{"compound": "orthorhombic ordered Hf₀.₅Ti₀.₅O₂", "space_group": "Pmmn", "method": "DFT-PBEsol", "lowest optical phonon at the zone centre (negative if imaginary) [cm⁻¹]": -145.5, "mean electronic relative permittivity": 6.732, "long-wavelength refractive index (mean over directions)": 2.595, "experiment": "Hf0.5Ti0.5O2 (orthorhombic, Pbcn): refractive index 2.08 (film, at 550 nm, as deposited, XPS Hf:Ti 0.48:0.52)"}
{"compound": "Heusler LuCu₂In", "space_group": "Fm3̄m", "method": "DFT-PBE", "lowest optical phonon at the zone centre (negative if imaginary) [cm⁻¹]": 108.4}
{"compound": "trigonal Ge₂As₂Te₅", "space_group": "P3̄m1", "system": "P-3m1 order with 0% unlike pairs", "method": "vdW-DF", "remark": "doubtful: it includes the strain energy of another functional's geometry", "energy relative to the P-3m1 order with 29% unlike pairs [meV/atom]": 34.13}
{"compound": "TaAs", "space_group": "I41md", "system": "+1.6% biaxial strain in the (001) plane, other dimensions held", "method": "PET-OMat-S (machine-learned potential)", "energy relative to the unstrained cell [meV/atom]": 11.79, "mean in-plane stress, positive in tension [GPa]": 6.444}
{"compound": "orthorhombic Ag₇Cd", "space_group": "Cmmm", "system": "-2% biaxial strain in the (010) plane", "method": "DFT-PBEsol", "density of states within about 0.2 eV of the Fermi level [states/eV per atom]": 0.278, "mean in-plane stress, positive in tension [GPa]": -2.711}
{"compound": "monoclinic PbZn₃Se₂Te₂", "space_group": "Pm", "method": "DFT (LDA)", "remark": "doubtful: it includes the strain energy of another functional's geometry", "formation energy [eV per atom]": -0.36}
{"compound": "ScAlGa2O6", "space_group": "R3", "method": "MACE-MPA-0 (machine-learned potential)", "shear modulus (Hill average) [GPa]": 85.07, "Young's modulus (Hill average) [GPa]": 222.2, "elastic constant C11 [GPa]": 336.0, "elastic constant C12 [GPa]": 155.5, "elastic constant C13 [GPa]": 113.0, "elastic constant C33 [GPa]": 295.9}
{"compound": "orthorhombic ordered Mg₀.₅Zn₀.₅O", "space_group": "Amm2", "method": "MACE-MPA-0 (machine-learned potential)", "formation energy [eV per atom]": -2.14}
{"compound": "trigonal Se", "space_group": "P3₂21", "system": "+2% biaxial strain in the (0001) plane", "method": "HSE06@PBE", "calculated band gap [eV]": 1.21, "experiment": "unstrained Se (grey (trigonal), P3121): band gap 1.8 eV"}
{"compound": "TaWMo", "space_group": "Fmm2", "method": "DFT-PBE", "volume [Å³ per atom]": 16.6}
{"compound": "trigonal ScIn₂B₃N₆", "space_group": "P31m", "method": "DFT-PBEsol", "mean electron effective mass [electron masses]": 0.49}
{"compound": "Fe2Co2N", "space_group": "P4/mmm", "system": "-1.6% biaxial strain in the (001) plane", "method": "DFT-PBE", "density of states within about 0.2 eV of the Fermi level [states/eV per atom]": 0.890, "spin polarisation near the Fermi level [%]": -48.90, "largest spin moment on one atom [μB]": 2.119, "energy relative to the unstrained cell [meV/atom]": 6.893, "mean in-plane stress, positive in tension [GPa]": -6.779}
{"compound": "CuZr", "space_group": "Cmcm", "method": "DFT (LDA)", "density of states within about 0.2 eV of the Fermi level [states/eV per atom]": 1.008, "mean Fermi velocity [10⁵ m/s]": 2.268}
{"compound": "WSe₂", "system": "isolated sheet, +1% biaxial strain in its plane", "method": "DFT-r2SCAN", "energy relative to the unstrained cell [meV/atom]": 2.945, "mean in-plane stress, positive in tension [N/m]": 1.510}
{"compound": "tetragonal CsK₂VF₇", "space_group": "P4/mbm", "method": "DFT-r2SCAN", "largest spin moment on one atom [μB]": 0.960}
{"compound": "trigonal Bi₆TeSe₅", "space_group": "P3m1", "system": "-0.5% biaxial strain in the (0001) plane", "method": "GFN1-xTB (tight binding)", "energy relative to the unstrained cell [meV/atom]": 0.302, "mean in-plane stress, positive in tension [GPa]": -0.338}